Within r2SCAN+rVV10, Re_Sr (9-fold site) in Ruddlesden–Popper Sr₃Ti₂O₇ in I4/mmm (1 in 12) is found to have a substitution energy of 8.6 eV.

Ta₄Mo₅ in I4/mmm was studied in DFT (r2SCAN), where its volume equals 17 Å³ per atom.

Within DFT (PBEsol), V_C× (site 1 of 4) in HfTi₅C₃ in C2/m (36-atom cell, from the pure elements) is found to have a defect formation energy of 2.4 eV.

Within DFT (PBEsol), Ru_Cd in CdCN₂ in R3̄m (1 in 8) is found to have a substitution energy of 1.8 eV.